{"compound": "tetragonal Ba₂AgLiTe₂F₂", "space_group": "P-4m2", "method": "GW (G0W0@HSE06)", "calculated E_g [eV]": 3.5}
{"compound": "antiperovskite Sc₃InN", "system": "(111) plane strained biaxially by +2.4%", "method": "HSE06", "DOS within ~0.2 eV of E_F [states/eV per atom]": 0.413}
{"compound": "rhombohedral SrPdAs₂O₆", "space_group": "R3m", "method": "rSCAN", "m_h* (harmonic average over directions) [m_e]": 5.523}
{"compound": "W2O5", "space_group": "C2/c", "system": "-3% biaxial strain in the (001) plane", "method": "BLYP", "calculated E_g [eV]": 0.0}
{"compound": "tetragonal NbAl₄", "space_group": "I4/m", "method": "HSE06", "remark": "without LO-TO splitting", "highest phonon wavenumber at q = 0 (without LO–TO splitting) [cm⁻¹]": 337}
{"compound": "HfZr2Mn3", "space_group": "P-3m1", "system": "spins ferromagnetic", "method": "LDA", "remark": "doubtful: it includes the strain energy of another functional's geometry", "E_f [eV/atom]": 0.2}
{"compound": "Nb2RuIrO8", "space_group": "Imm2", "method": "MACE-MPA-0 (machine-learned potential)", "lowest optical-branch frequency at the BZ center (negative for an imaginary mode) [cm⁻¹]": 86.12}
{"compound": "SiGeO4", "space_group": "I-4", "method": "r2SCAN", "elastic stiffness constant C33 [GPa]": 73.07, "elastic stiffness constant C44 [GPa]": 24.88, "longitudinal wave velocity of the polycrystalline aggregate [km/s]": 4.580, "v_t (polycrystal) [km/s]": 2.945, "θ_D^el [K]": 387.6}
{"compound": "tetragonal Rb₂SrCdSb₂", "space_group": "P-4m2", "method": "HSE06", "D_calc [g/cm^3]": 4.318, "mean distance to the closest neighbouring atom [Å]": 3.386, "lattice parameter a [Å]": 5.200, "cell length c [Å]": 8.738, "mean Sb-site bond distance (CN = 4) [Å]": 3.167}
{"compound": "tetragonal niobium pentafluoride", "space_group": "P4/n", "system": "at 3 GPa", "method": "rev-vdW-DF2", "calculated smallest direct gap [eV]": 4.810}
{"compound": "AgCu8", "space_group": "P-31m", "system": "+1% uniaxial strain along [1-100], other dimensions held", "method": "r2SCAN", "remark": "doubtful: the k-mesh, or the interpolation on it, may be too coarse", "DOS within ~0.2 eV of E_F [states/eV per atom]": 0.253}
{"compound": "trigonal HgCu₃S₃Te", "space_group": "P3m1", "method": "PBEsol", "remark": "without LO-TO splitting", "highest phonon wavenumber at q = 0 (without LO–TO splitting) [cm⁻¹]": 369}